Relaxed structures from a DFT study of interstitial F at the perfect screw dislocation in Si (Fd-3m)

They can include metastable forms and reference structures, such as a clean host or a free molecule. Learned potentials proposed many of the starting structures, and made any amorphous part.

The defect in the dipole's cell (FSi576, charge -1), relaxed in r2SCAN:
577
Lattice="20.3435 -18.8596 1.9249 19.8426 18.8596 -1.9245 0 0 15.3992" pbc="T T T"
Si 28.888 9.818 -0.947
Si 13.284 8.966 -0.692
Si 26.653 9.077 -0.726
Si 13.277 6.61 -0.625
Si 15.505 9.768 -0.556
Si 24.413 13.01 -0.575
Si 17.76 5.875 -0.461
Si 24.433 5.927 -0.524
Si 19.973 9.038 -0.494
Si 22.193 9.845 -0.533
Si 15.508 12.124 -0.529
Si 22.19 12.203 -0.487
Si 17.725 12.93 -0.452
Si 19.978 6.682 -0.448
Si 17.787 3.521 -0.318
Si 17.708 15.284 -0.324
Si 19.918 16.102 -0.3
Si 19.855 18.453 -0.051
Si 15.733 0.364 -0.025
Si 39.068 0.383 0
Si 32.547 2.51 0.041
Si 13.568 -0.451 0.052
Si 5.596 0.444 0.08
Si 28.798 0.526 0.292
Si 34.635 3.491 0.337
Si 24.646 -3.507 0.394
Si 13.504 -2.81 0.364
Si 5.484 2.788 0.36
Si 26.869 -2.701 0.535
Si 11.318 -3.697 0.649
Si 7.716 3.51 0.611
Si 11.306 -6.017 0.724
Si 7.708 5.885 0.704
Si 29.144 -6.67 0.835
Si 29.999 6.667 0.855
Si 30.02 9.031 0.931
Si 9.925 9.017 0.968
Si 9.054 -6.683 1.05
Si 9.924 6.653 1.05
Si 31.36 -5.903 1.178
Si 27.749 6.009 1.188
Si 12.16 9.762 1.188
Si 25.543 9.852 1.245
Si 31.352 -3.527 1.27
Si 27.751 3.692 1.264
Si 14.407 5.845 1.345
Si 25.545 12.216 1.303
Si 6.766 -2.661 1.377
Si 12.201 2.681 1.35
Si 16.63 6.643 1.438
Si 23.318 6.708 1.41
Si 16.627 8.999 1.385
Si 23.316 9.065 1.375
Si 18.847 9.804 1.429
Si 14.383 12.911 1.379
Si 4.548 -3.486 1.497
Si 33.583 -2.803 1.511
Si 25.563 2.79 1.538
Si 14.422 3.488 1.494
Si 21.1 5.902 1.484
Si 18.842 12.159 1.468
Si 21.059 12.967 1.46
Si 10.284 -0.548 1.605
Si 18.91 2.734 1.639
F 31.566 2.75 1.57
Si 21.121 3.546 1.619
Si 21.034 15.32 1.597
Si 33.48 -0.451 1.79
Si 25.503 0.432 1.841
Si 23.336 -0.385 1.918
Si 35.707 0.35 1.892
Si 2.2 0.418 1.904
Si 12.402 0.357 1.886
Si 18.987 0.384 1.906
Si 16.78 -0.432 1.957
Si 6.674 -0.337 2.028
Si 19.158 -16.126 2.178
Si 21.368 -15.305 2.202
Si 21.279 -3.541 2.21
Si 16.832 -2.785 2.19
Si 21.346 -12.95 2.335
Si 19.089 -6.699 2.341
Si 14.619 -3.588 2.295
Si 23.49 -2.726 2.255
Si 35.65 2.687 2.267
Si 4.359 3.577 2.286
Si 16.887 -12.214 2.376
Si 23.564 -12.147 2.41
Si 16.876 -9.856 2.427
Si 23.565 -9.789 2.442
Si 19.098 -9.055 2.384
Si 14.631 -5.943 2.424
Si 21.308 -5.894 2.351
Si 14.659 -13.011 2.458
Si 25.791 -6.629 2.513
Si 10.154 -2.77 2.517
Si 12.412 -9.088 2.627
Si 25.785 -8.984 2.578
Si 12.415 -6.738 2.636
Si 28.039 -3.494 2.58
Si 28.028 -5.863 2.7
Si 8.813 2.868 2.657
Si 28.799 0.565 2.828
Si 31.133 5.948 2.753
Si 8.708 0.561 2.932
Si 28.888 9.833 2.909
Si 7.933 -5.863 3.038
Si 30.948 3.645 3.031
Si 11.058 5.85 3.043
Si 32.509 -6.746 3.101
Si 7.945 -3.495 3.156
Si 30.249 -2.769 3.218
Si 28.756 2.871 3.198
Si 11.061 3.484 3.186
Si 13.282 6.636 3.229
Si 26.649 6.724 3.172
Si 13.278 8.998 3.162
Si 26.657 9.079 3.152
Si 24.429 5.932 3.336
Si 15.505 9.779 3.292
Si 22.191 9.838 3.313
Si 15.502 12.135 3.317
Si 24.41 13 3.264
Si 34.718 -3.593 3.428
Si 17.755 5.866 3.386
Si 19.974 6.675 3.398
Si 19.971 9.031 3.353
Si 22.189 12.194 3.358
Si 17.721 12.938 3.398
Si 36.93 -2.79 3.538
Si 3.399 -2.718 3.478
Si 15.561 2.698 3.475
Si 17.777 3.51 3.527
Si 24.446 3.578 3.463
Si 17.7 15.293 3.527
Si 22.237 2.765 3.565
Si 19.911 16.106 3.553
Si 26.76 -0.342 3.719
Si 3.243 -0.378 3.819
Si 36.879 -0.437 3.773
Si 15.606 0.356 3.832
Si 22.291 0.415 3.833
Si 32.485 0.358 3.841
Si 39.084 0.383 3.825
Si 19.834 18.455 3.821
Si 13.38 -0.458 3.932
Si 20.1 -0.404 3.86
Si 5.408 0.439 3.899
Si 22.494 -16.093 4.101
Si 18.026 -15.345 4.137
Si 17.952 -3.569 4.129
Si 20.163 -2.755 4.106
Si 30.373 -0.55 4.145
Si 24.634 -3.489 4.241
Si 13.49 -2.802 4.213
Si 5.47 2.797 4.211
Si 18.003 -12.988 4.281
Si 24.685 -12.93 4.337
Si 20.225 -12.18 4.269
Si 20.219 -9.823 4.311
Si 15.755 -6.724 4.337
Si 22.438 -6.659 4.3
Si 17.974 -5.923 4.26
Si 34.522 3.501 4.256
Si 13.55 -12.237 4.448
Si 15.759 -9.08 4.37
Si 22.442 -9.018 4.352
Si 24.661 -5.852 4.394
Si 26.854 -2.668 4.361
Si 26.909 -12.15 4.507
Si 13.538 -9.881 4.507
Si 26.911 -9.795 4.519
Si 11.258 -3.523 4.464
Si 32.326 2.658 4.54
Si 7.656 3.684 4.496
Si 11.265 -5.899 4.56
Si 7.668 6.004 4.569
Si 29.148 -6.684 4.688
Si 29.99 6.696 4.75
Si 29.14 -9.043 4.764
Si 9.929 9.026 4.819
Si 30.007 9.052 4.791
Si 9.048 -6.663 4.905
Si 9.921 6.667 4.895
Si 31.4 -6.019 5.011
Si 31.417 -3.698 5.082
Si 27.777 5.904 5.063
Si 12.159 9.777 5.064
Si 25.527 9.876 5.095
Si 6.775 -2.694 5.195
Si 12.212 2.65 5.228
Si 27.722 3.534 5.22
Si 14.407 5.833 5.191
Si 16.628 8.996 5.23
Si 23.31 9.068 5.227
Si 25.53 12.229 5.156
Si 14.387 12.908 5.237
Si 4.555 -3.503 5.333
Si 14.431 3.47 5.347
Si 21.091 5.906 5.334
Si 16.63 6.638 5.287
Si 23.308 6.711 5.264
Si 18.85 9.803 5.276
Si 18.848 12.16 5.312
Si 21.067 12.97 5.306
Si 33.604 -2.815 5.357
Si 25.518 2.784 5.419
Si 21.047 15.326 5.439
Si 8.692 0.534 5.453
Si 18.902 2.735 5.485
Si 21.113 3.551 5.467
Si 33.668 -0.457 5.668
Si 6.574 -0.371 5.732
Si 18.967 0.384 5.732
Si 25.679 0.44 5.669
Si 16.777 -0.435 5.76
Si 23.456 -0.379 5.763
Si 2.197 0.415 5.801
Si 35.832 0.362 5.752
Si 12.302 0.325 5.879
Si 19.163 -16.127 6.022
Si 21.374 -15.313 6.045
Si 16.825 -2.784 6.03
Si 14.615 -3.592 6.139
Si 21.287 -3.532 6.065
Si 23.503 -2.72 6.115
Si 35.681 2.701 6.105
Si 4.356 3.575 6.141
Si 21.351 -12.958 6.183
Si 16.885 -12.208 6.232
Si 19.099 -9.049 6.236
Si 19.092 -6.694 6.195
Si 21.312 -5.888 6.203
Si 14.662 -13.006 6.341
Si 23.57 -12.154 6.259
Si 16.877 -9.851 6.282
Si 23.564 -9.798 6.29
Si 14.631 -5.946 6.266
Si 25.792 -9.016 6.421
Si 12.407 -6.726 6.438
Si 25.786 -6.654 6.357
Si 28.009 -3.501 6.401
Si 8.822 2.755 6.363
Si 12.405 -9.083 6.454
Si 28.011 -5.869 6.542
Si 10.162 -2.879 6.509
Si 31.099 3.506 6.512
Si 31.132 5.872 6.591
Si 30.361 -0.575 6.662
Si 10.268 -0.573 6.784
Si 28.88 9.835 6.767
Si 7.916 -5.859 6.897
Si 30.259 -2.884 6.924
Si 11.041 5.845 6.885
Si 32.506 -6.728 6.996
Si 7.914 -3.494 7.034
Si 11.029 3.478 7.007
Si 26.636 6.74 6.986
Si 13.285 8.965 7.005
Si 26.647 9.087 6.981
Si 28.893 2.757 7.113
Si 13.278 6.61 7.073
Si 15.507 9.764 7.139
Si 24.413 13.01 7.126
Si 17.76 5.876 7.239
Si 24.424 5.932 7.182
Si 19.972 9.039 7.205
Si 22.193 9.846 7.167
Si 15.512 12.119 7.161
Si 22.19 12.203 7.212
Si 17.728 12.928 7.244
Si 34.719 -3.598 7.28
Si 3.421 -2.72 7.318
Si 15.578 2.706 7.334
Si 24.415 3.578 7.332
Si 19.978 6.683 7.253
Si 36.928 -2.787 7.397
Si 22.214 2.765 7.418
Si 17.788 3.522 7.382
Si 17.714 15.283 7.368
Si 19.923 16.101 7.396
Si 32.402 0.325 7.54
Si 22.283 0.411 7.64
Si 19.862 18.452 7.641
Si 3.375 -0.377 7.674
Si 20.077 -0.405 7.688
Si 26.659 -0.375 7.712
Si 36.877 -0.437 7.666
Si 15.734 0.365 7.674
Si 39.066 0.384 7.698
Si 13.569 -0.451 7.751
Si 5.598 0.444 7.777
Si 22.488 -16.092 7.959
Si 18.046 -15.337 7.982
Si 17.942 -3.565 7.976
Si 20.153 -2.755 7.953
Si 28.779 0.528 7.994
Si 18.014 -12.984 8.129
Si 20.231 -12.178 8.115
Si 17.966 -5.92 8.11
Si 24.643 -3.508 8.095
Si 13.505 -2.809 8.064
Si 5.487 2.787 8.057
Si 34.526 3.476 8.082
Si 24.687 -12.929 8.196
Si 20.222 -9.823 8.159
Si 15.752 -9.078 8.221
Si 22.443 -9.02 8.2
Si 15.746 -6.721 8.188
Si 22.437 -6.664 8.15
Si 24.66 -5.866 8.241
Si 26.864 -2.7 8.236
Si 32.313 2.641 8.242
Si 13.523 -12.22 8.302
Si 11.318 -3.696 8.348
Si 7.718 3.509 8.309
Si 26.903 -12.131 8.405
Si 13.522 -9.857 8.359
Si 26.908 -9.78 8.395
Si 11.305 -6.015 8.424
Si 7.708 5.884 8.403
Si 29.145 -6.672 8.533
Si 29.144 -9.036 8.615
Si 30.008 6.686 8.574
Si 30.018 9.043 8.637
Si 9.924 6.651 8.749
Si 9.925 9.014 8.667
Si 9.051 -6.67 8.754
Si 31.361 -5.907 8.875
Si 27.758 6.008 8.888
Si 12.161 9.757 8.886
Si 31.36 -3.533 8.964
Si 27.736 3.688 8.976
Si 14.407 5.846 9.045
Si 25.539 9.857 8.952
Si 25.543 12.22 9.006
Si 6.766 -2.662 9.076
Si 12.201 2.681 9.05
Si 16.63 6.644 9.138
Si 23.315 6.712 9.116
Si 16.627 9 9.085
Si 23.314 9.068 9.078
Si 18.847 9.804 9.129
Si 14.39 12.89 9.072
Si 4.548 -3.486 9.196
Si 33.594 -2.816 9.204
Si 25.553 2.794 9.246
Si 14.422 3.488 9.194
Si 21.098 5.904 9.187
Si 18.842 12.159 9.167
Si 21.059 12.967 9.16
Si 10.284 -0.547 9.305
Si 18.906 2.735 9.344
Si 21.114 3.548 9.329
Si 21.035 15.32 9.297
Si 33.487 -0.473 9.476
Si 25.495 0.435 9.547
Si 23.332 -0.385 9.621
Si 2.206 0.417 9.599
Si 12.403 0.357 9.585
Si 18.987 0.385 9.608
Si 35.707 0.356 9.592
Si 16.78 -0.431 9.658
Si 6.674 -0.337 9.727
Si 19.163 -16.125 9.875
Si 21.371 -15.305 9.899
Si 21.278 -3.541 9.911
Si 16.832 -2.784 9.89
Si 35.666 2.7 9.949
Si 21.347 -12.951 10.034
Si 19.088 -6.7 10.041
Si 14.619 -3.587 9.995
Si 23.489 -2.727 9.956
Si 4.365 3.577 9.982
Si 16.881 -12.217 10.076
Si 23.565 -12.147 10.109
Si 16.874 -9.859 10.128
Si 23.564 -9.79 10.141
Si 19.096 -9.056 10.084
Si 14.632 -5.941 10.125
Si 21.307 -5.895 10.051
Si 14.658 -13.023 10.171
Si 25.79 -6.631 10.212
Si 10.154 -2.769 10.217
Si 31.147 3.489 10.246
Si 12.41 -9.082 10.331
Si 25.785 -8.986 10.277
Si 12.416 -6.735 10.336
Si 28.039 -3.501 10.277
Si 28.027 -5.868 10.399
Si 8.813 2.868 10.356
Si 31.152 5.853 10.415
Si 28.797 0.558 10.51
Si 8.708 0.561 10.632
Si 28.888 9.838 10.612
Si 7.931 -5.857 10.743
Si 11.057 5.85 10.743
Si 32.511 -6.753 10.797
Si 28.907 2.862 10.804
Si 7.944 -3.49 10.858
Si 30.251 -2.785 10.91
Si 11.061 3.484 10.886
Si 13.282 6.635 10.93
Si 26.658 6.719 10.871
Si 13.277 8.997 10.863
Si 26.66 9.077 10.853
Si 24.435 5.933 11.037
Si 15.505 9.777 10.994
Si 22.189 9.839 11.016
Si 15.502 12.132 11.02
Si 24.408 13.002 10.967
Si 34.736 -3.621 11.107
Si 17.753 5.868 11.088
Si 19.972 6.677 11.1
Si 19.969 9.033 11.054
Si 22.188 12.196 11.061
Si 17.721 12.936 11.099
Si 36.94 -2.796 11.232
Si 3.4 -2.717 11.177
Si 15.559 2.699 11.177
Si 17.774 3.512 11.23
Si 24.45 3.579 11.17
Si 17.702 15.291 11.227
Si 22.24 2.766 11.271
Si 19.912 16.105 11.254
Si 26.765 -0.344 11.416
Si 3.244 -0.378 11.518
Si 36.899 -0.442 11.454
Si 32.504 0.332 11.518
Si 15.605 0.357 11.532
Si 22.291 0.415 11.536
Si 39.1 0.381 11.518
Si 19.838 18.454 11.521
Si 13.38 -0.458 11.632
Si 20.1 -0.403 11.562
Si 5.408 0.439 11.598
Si 22.502 -16.094 11.794
Si 18.039 -15.344 11.831
Si 17.952 -3.569 11.829
Si 20.163 -2.755 11.807
Si 30.381 -0.563 11.811
Si 24.636 -3.491 11.94
Si 13.49 -2.801 11.913
Si 5.47 2.797 11.911
Si 34.535 3.492 11.928
Si 18.008 -12.988 11.978
Si 24.686 -12.93 12.036
Si 20.228 -12.179 11.968
Si 20.221 -9.822 12.01
Si 15.755 -6.724 12.037
Si 22.438 -6.659 12
Si 17.974 -5.923 11.96
Si 32.32 2.661 12.039
Si 13.537 -12.235 12.139
Si 15.757 -9.08 12.069
Si 22.443 -9.018 12.051
Si 24.661 -5.853 12.093
Si 26.856 -2.671 12.057
Si 26.909 -12.151 12.207
Si 13.537 -9.882 12.207
Si 26.91 -9.797 12.218
Si 11.258 -3.522 12.164
Si 7.656 3.684 12.196
Si 11.265 -5.896 12.26
Si 7.668 6.003 12.269
Si 29.147 -6.691 12.387
Si 30.016 6.663 12.401
Si 29.139 -9.048 12.463
Si 9.928 9.025 12.52
Si 30.018 9.025 12.475
Si 9.048 -6.66 12.609
Si 9.92 6.667 12.596
Si 31.4 -6.032 12.709
Si 27.804 5.888 12.748
Si 31.416 -3.714 12.775
Si 12.158 9.775 12.765
Si 25.528 9.874 12.794
Si 6.774 -2.693 12.898
Si 12.21 2.65 12.929
Si 27.812 3.512 12.85
Si 14.406 5.833 12.892
Si 16.627 8.997 12.934
Si 23.311 9.067 12.927
Si 25.531 12.227 12.856
Si 14.386 12.905 12.944
Si 4.553 -3.501 13.036
Si 33.622 -2.873 13.032
Si 14.428 3.471 13.048
Si 21.093 5.906 13.034
Si 16.628 6.639 12.989
Si 23.31 6.711 12.962
Si 18.848 9.804 12.978
Si 18.846 12.16 13.015
Si 21.065 12.971 13.008
Si 25.579 2.785 13.094
Si 21.045 15.327 13.143
Si 8.691 0.534 13.154
Si 18.903 2.736 13.187
Si 21.114 3.551 13.169
Si 33.72 -0.534 13.292
Si 6.572 -0.37 13.433
Si 35.858 0.343 13.436
Si 18.966 0.384 13.433
Si 25.691 0.441 13.364
Si 16.776 -0.434 13.46
Si 23.464 -0.376 13.463
Si 2.199 0.415 13.501
Si 12.3 0.325 13.579
Si 19.188 -16.128 13.705
Si 21.391 -15.312 13.74
Si 16.825 -2.784 13.73
Si 35.732 2.69 13.749
Si 14.614 -3.592 13.839
Si 21.29 -3.531 13.764
Si 23.507 -2.719 13.814
Si 4.356 3.576 13.842
Si 21.354 -12.957 13.881
Si 16.886 -12.209 13.926
Si 19.1 -9.049 13.935
Si 19.093 -6.693 13.894
Si 21.314 -5.887 13.903
Si 14.665 -13.012 14.021
Si 23.572 -12.153 13.959
Si 16.878 -9.852 13.979
Si 23.565 -9.798 13.99
Si 14.631 -5.946 13.965
Si 31.092 3.504 14.025
Si 12.405 -9.083 14.149
Si 25.792 -9.017 14.121
Si 12.407 -6.726 14.137
Si 25.786 -6.655 14.056
Si 28.009 -3.508 14.098
Si 8.819 2.756 14.064
Si 28.011 -5.873 14.241
Si 10.162 -2.879 14.209
Si 30.354 -0.593 14.326
Si 31.145 5.864 14.264
Si 10.267 -0.573 14.484
Si 7.917 -5.859 14.599
Si 30.259 -2.897 14.617
Si 11.041 5.846 14.586
Si 32.504 -6.73 14.699
Si 7.914 -3.494 14.736
Si 11.028 3.478 14.708
Si 26.647 6.728 14.668
Si 28.919 2.748 14.799
Si 34.717 -3.602 14.988
Si 3.418 -2.718 15.021
Si 15.577 2.706 15.034
Si 24.447 3.572 15.009
Si 36.927 -2.793 15.098
Si 32.463 0.191 15.139
Si 22.235 2.765 15.109
Si 22.287 0.412 15.337
Si 3.372 -0.375 15.377
Si 20.08 -0.404 15.386
Si 26.674 -0.376 15.406
Si 36.882 -0.443 15.366
Si 22.488 -16.092 15.661
Si 18.082 -15.336 15.661
Si 17.943 -3.564 15.676
Si 20.155 -2.754 15.652
Si 18.016 -12.983 15.823
Si 20.234 -12.176 15.814
Si 22.438 -6.663 15.85
Si 17.967 -5.92 15.809
Si 24.687 -12.929 15.896
Si 20.224 -9.822 15.858
Si 15.753 -9.078 15.918
Si 22.445 -9.019 15.899
Si 15.747 -6.721 15.887
Si 24.662 -5.865 15.941
Si 13.531 -12.22 15.982
Si 26.903 -12.13 16.105
Si 13.524 -9.857 16.053
Si 26.908 -9.78 16.095
Si 29.144 -9.035 16.316
